Simulation summary

Task: estimate the one-shot HSE06 on r2SCAN+rVV10 orbitals and geometries result for an isolated slab with 6 metal-atom layers built from bulk P21/c ZrO$_2$ in the ($\bar{1}$11) orientation (bare, defects per 44 Å²: 1 Be on Zr and 1 V_O, dopant position: cation layer 2 (surface = 1)) (remark: not checked against measurements; includes a lasting rearrangement of the host; includes a move of the O vacancy to the surface).
Answer: solution energy per Be, taking up wurtzite BeO and giving off monoclinic ZrO$_2$ 2.374 eV per Be

Q: What does r²SCAN give for a Zn atom (bonded to 4 O at 1.91 to 2.17 Å) in non-crystalline In–Ga–Zn oxide with [In]:[Ga]:[Zn] = 2:1:3 (defect-free, melt-quenched sample 5) (remark: such values missed their lab check; a learned potential made the glass)?
A: The ⁶⁷Zn quadrupolar coupling constant C_Q is -27.6 MHz and the η$_Q$ is 0.70.

Task: estimate the RPBE on r2SCAN geometries result for Au diffusion by exchange with a vacancy in VN (P$\bar{6}$m2) (V-site substitutional–vacancy pair, vacancy also on the V site) (remark: not checked against measurements; a structure wasn't relaxed in its final electronic state; activation energies built on it missed their lab check).
Answer: migration energy in the (001) plane 3.00 eV, E$_m$ (3D), upper bound 3.00 eV and energy of the highest solute–vacancy exchange transition state above the lowest-energy solute–vacancy pair 2.32 eV

Q: What does RPBE-D3//r2SCAN+rVV10 give for Sn(NMe2)4 adsorbed on bare hexagonal La2O3(0001) (molecular adsorption, coverage 0.83 nm⁻²) (remark: not checked against measurements)?
A: The ΔE$_{ads}$ (negative means binding) is -1.87 eV.

Q: What does rev-vdW-DF2//r2SCAN+rVV10 give for the reaction Cl(g) → Cl(surface) on ZrN(100) + 19.1 Cl/nm² (adsorbed on the bare surface) (0.84 nm^2 surface supercell) (remark: not checked against measurements; a rebuilt layer, which a real surface needn't reach; its electronic state is in doubt; the slab may be too thin)?
A: The mean reaction energy between zero coverage and this coverage is -3.53 eV.

Task: estimate the RPBE on rescaled r2SCAN geometries result for an Ar interstitial defect ($\mathrm{Ar_{i}}$) in PtAl$_2$ (Fm$\bar{3}$m) (Ar kicks one Pt atom off its site and occupies it, Ar pressure of 1 bar, assuming no compound formation) (remark: not checked against measurements; the lowest interstitial has a host atom off its site, which may take a high barrier to reach; in the undisturbed crystal it would dissolve less, bind to vacancies much more strongly and perhaps move faster).
Answer: log10 of the argon solubility (atoms per host atom) at 100 °C -72.1, log10 of the argon solubility (atoms per host atom) at 400 °C -42.5 and log10 of the argon solubility (atoms per host atom) at 800 °C -28.8

Q: What does HISS + one-dimensional multiphonon theory with HSE06 coupling give for Hg on Ti's site in tetragonal SrTiO3 (I4/mcm) (net spin 1 μB at charge -1 and 0 μB at charge -2) (remark: one charge is never the lowest (negative U); the carrier changes its orbital on the way; depends on the cell's size; may include a distortion of the host itself; from an extrapolated curve; other routes probably dominate; such values missed their lab check badly, and real capture can be far faster)?
A: The direct multiphonon-emission cross section for valence-band hole capture at 300 K, q = -2 is 4.9e-15 cm².

Task: estimate the HSE06 ΔSCF on r2SCAN geometries result for a Zn atom (with a share of the trapped electrons; neighbours O at 2.00, 2.00, 2.23 and 2.39 Å; nearest metal Ga at 2.33 Å; 2.39 Å from the defect) at interstitial H (charge -1; as a hydroxyl; nearest metals Zn at 2.4 Å, Ga at 2.5 Å, Zn at 2.6 Å, Ga at 2.6 Å and In at 3.1 Å) in non-crystalline In–Ga–Zn oxide with [In]:[Ga]:[Zn] = 1:4:1 (remark: not checked against measurements; a learned potential made the glass; metals trap two of the electrons, and in HSE06 such forms are almost never as stable as charge +1; includes a lasting rearrangement of the glass; without the cell's charged background, about 0.2 eV higher per unit of positive charge).
Answer: zinc 2p core-level binding energy minus its mean value in the film without defects -0.15 eV

Task: estimate the binary-encounter-Bethe (BEB) theory on Hartree-Fock orbitals with an ωB97M-V threshold result for gaseous Sc(NEtMe)2(OH) (name: bis(ethylmethylamido)(hydroxo)scandium) (remark: not checked against measurements).
Answer: electron-impact ionisation rate coefficient for Maxwellian electrons at kT = 2 eV 9.1e-16 m³/s, electron-impact ionisation rate coefficient for Maxwellian electrons at kT = 3 eV 5.9e-15 m³/s, electron-impact ionisation rate coefficient for Maxwellian electrons at kT = 5 eV 3.5e-14 m³/s and electron-impact ionisation rate coefficient for Maxwellian electrons at kT = 10 eV 1.8e-13 m³/s

Q: What does HSE06 on r2SCAN geometries give for an O atom (bonded to 3 In and 1 Ga; 3.99 Å from the defect) at interstitial H (charge +1; as a hydroxyl; nearest metals In at 2.3 Å, In at 2.5 Å, In at 2.8 Å, In at 2.8 Å and In at 2.8 Å) in amorphous ternary oxide containing indium and gallium in a mole ratio of 2 to 1 (remark: such values missed their lab check; a learned potential made the glass)?
A: The ¹⁷O QCC (C_Q) is -1.99 MHz.

Task: estimate the LDA result for a bilayer of α-In2Se3-type In2Te3 (fourfold side down) on α-In2Se3-type In2Te3 (fourfold side up) sliding from AcBbA BaAcB to AcBbA CbBaC stacking (stacking sequence read from the bottom up, capital letters denote anions) (remark: not checked against measurements; a change to the β form may be easier than sliding).
Answer: sliding barrier (out of AcBbA CbBaC stacking) 40.31 meV per unit cell, sliding barrier per area (out of AcBbA CbBaC stacking) 2.560 meV/Å² and sliding barrier (out of AcBbA BaAcB stacking) 21.87 meV per unit cell

Task: estimate the HSE06 on r2SCAN+rVV10 geometries result for Hf,C-codoped wurtzite AlN with 2.08% of the cation sites occupied by Hf and 2.08% of the anion sites by C (zero stress, single Al$_{47}$HfCN$_{47}$ SQS, homogeneous polarization switching via the nonpolar h-BN-like phase).
Answer: calculated band gap (at the transition state) 4.48 eV

Q: What does LAK ΔSCF on r2SCAN geometries give for the nearest metal to an H on metal at an O vacancy holding one H (charge -1; with two electrons trapped on metals) in amorphous In-Ga oxide (In:Ga = 1:1) (remark: not checked against measurements; a learned potential made the glass; most sites may ionize in a larger cell; some sites aren't minima in HSE06; most sites are probably less stable than at charge +1)?
A: The 1-sigma scatter of the In 3d core-electron binding energy shift (ΔCEBE) across 12 sites where the atom concerned is indium is 0.24 eV.

Q: What does G0W0@r2SCAN + r2SCAN relaxation energies give for Ir on Cu's site in Cu2O (Pn-3m) (remark: spin-orbit coupling matters here, and is left out; less sure for a partly filled d or f shell; a charge may not be stable; not converged with the cell's size; not checked against measurements)?
A: The transition level ε(-2/-1) measured from the VBM is 1.70 eV.

Task: estimate the harmonic transition-state theory on RPBE//rev-vdW-DF2 result for the reaction SiHI3* → SiHI2* + I* on Si/Ti-terminated C54-TiSi2(131) (axes a < b < c) (remark: it probably has a faster way to split; further bonds break past the saddle).
Answer: base-10 logarithm of the forward reaction rate constant in s⁻¹ at 200 °C 12.0, base-10 logarithm of the forward reaction rate constant in s⁻¹ at 300 °C 12.1, base-10 logarithm of the forward reaction rate constant in s⁻¹ at 400 °C 12.2, log10 of the site-normalized backward rate constant in s⁻¹ at unit coverages, 300 °C 1.6 and log10 of the reaction probability per gas-surface collision at 300 °C 0.0

Task: estimate the rev-vdW-DF2//r2SCAN+rVV10 result for the reaction Zn* + 2 F* + CH4(g) → Zn vacancy + ZnF(CH3)(g) + HF(g) at a top Zn atom (originally bonded to 5 F) on (101) ZnF$_2$ (1.32 nm^2 surface supercell) (remark: r2SCAN+rVV10 missed its lab check on which materials etch).
Answer: overall reaction energy per removed atom 3.54 eV